Calculated properties

rev-vdW-DF2 run on the reaction BHOC(CF3)(CHC(CF3)(O))* → BOC(CF3)(CHC(CF3)(O))* + H* on Cu(111) (remark: not checked against measurements) finished: reaction energy for separately adsorbed reactants and products = 0.10 eV
r²SCAN+rVV10//rev-vdW-DF2 run on scission of NH2* into NH* and H* on the (100) face of the δ phase of Ni2Si terminated by Ni (axes b < a < c) (remark: not checked against measurements) finished: reaction energy for separately adsorbed reactants and products = 0.66 eV
HSE06-D3(BJ)//r²SCAN+rVV10 run on amorphous Al2O3 with 7.2 OH/nm², reaction SiMe(NMe2)3 → SiMe(NMe2)2* + NMe2* (SiMe(NMe2)3 = tris(dimethylamino)(methyl)silane), cell footprint 1.11 nm² (remark: not checked against measurements; one patch of a glass that a learned potential made; other bonds change too; the slab has a lower form) finished: ΔEr for forming the adsorbed products from the non-interacting reactants = -1.36 eV
rev-vdW-DF2 on r²SCAN+rVV10 geometries run on Si40C44H60 model of a-SiC:H at 42 at% H, reaction Si-CH3 + H2 → Si-H + CH4 of one molecule with one Si-CH3 bond, single typical site, bond length 1.88 Å, first shell of target Si: 4 C, of leaving C: 3 H and 1 Si, angles to the bond at C: 109°, 112°, 113° (remark: the same calculation in r2SCAN+rVV10 missed its lab check on reaction energies; the glass is a bond-switching model) finished: reaction energy ΔE (from the isolated molecule and bare glass, byproduct released as gas, negative if favorable) = -0.11 eV
rev-vdW-DF2 run on the reaction SiH2OCH(CH3)2* → SiHOCH(CH3)2* + H* on Si-terminated C54-TiSi2(111) (remark: not checked against measurements) finished: reaction energy for separately adsorbed reactants and products = -0.06 eV
optB88-vdW//rev-vdW-DF2 run on SiHCH3(a) → CH3(a) + SiH(a) at the Si-terminated Mo3Si(110) surface (remark: not checked against measurements) finished: reaction energy for separately adsorbed reactants and products = 0.34 eV
rev-vdW-DF2 run on reaction Ti(N(CH3)2)2(NH)Cl* → Ti(N(CH3)2)2(HCl)N* on N/Ti-terminated TiN(100) (remark: this method puts whole depositions too far uphill) finished: reaction energy for separately adsorbed reactants and products = 4.96 eV
optB88-vdW//rev-vdW-DF2 run on splitting of surface-bound SiCl2I into surface-bound SiCl2 and one iodine adatom on the molybdenum/silicon-terminated (110) face of tetragonal MoSi2 (remark: not checked against measurements) finished: reaction energy for separately adsorbed reactants and products = 0.08 eV
r²SCAN+rVV10//rev-vdW-DF2 run on H2* → 2 H* on C6H6-precovered Mo(110) (2.3 C6H6/nm²), 1.75 nm² of surface per periodic cell (remark: not checked against measurements) finished: reaction energy for separately adsorbed reactants and products = -1.02 eV
r²SCAN+rVV10 run on SiO2(101) surface in the α-cristobalite phase with a silanol number of 4.9 OH/nm² (single silanols), etch step (*O)3Si(OCH3) + HF(g) + H2O(g) → (*O)2SiF(OCH3) + *OH + H2O(g) (HF breaking the Si-O back bond, with H2O as the proton's relay), computational cell spanning 1.63 nm² in the surface plane (remark: not checked against measurements; the product is barely a minimum) finished: reaction energy from separated reactants to adsorbed products = -0.37 eV
optB88-vdW//r²SCAN+rVV10 run on clean W(110), reaction Ru(PhEt)(Et-chd) → Ru(PhEt)* + Et-chd* (Ru(PhEt)(Et-chd) = (1-ethyl-1,4-cyclohexadiene)(ethylbenzene)ruthenium), cell footprint 1.13 nm² (remark: not checked against measurements) finished: ΔEr for forming the adsorbed products from the non-interacting reactants = -5.35 eV
HSE06-D3(BJ)//r²SCAN+rVV10 run on amorphous Ta2O5 with 4.7 OH/nm², reaction O-H* + Mo(NtBu)2(NMe2)2 → O-Mo(NtBu)2(NMe2)* + HNMe2 (Mo(NtBu)2(NMe2)2 = bis(tert-butylimido)bis(dimethylamido)molybdenum), cell footprint 1.27 nm² (remark: not checked against measurements; one patch of a glass that a learned potential made; the slab has a lower form) finished: ΔEr for forming the adsorbed products from the non-interacting reactants = -2.51 eV, reaction energy including product desorption, relative to the separated reactants = -1.58 eV, gaseous product desorption energy = 0.93 eV